Computed values

Crystal & Space group & System & Method & Transverse strain perpendicular to the loading direction and to [001] at 0.8% compressive strain [%] & Transverse strain perpendicular to the loading direction and to [001] at 2% compressive strain [%] & Transverse strain perpendicular to the loading direction and to [001] at 4% compressive strain [%] & Transverse strain perpendicular to the loading direction and to [001] at 6% compressive strain [%] \\
\hline
Ru & Fm-3m & compressive loading in the [110] direction, uniaxial stress state & r2SCAN meta-GGA & 0.0 & 0.0 & -0.1 & -0.1 \\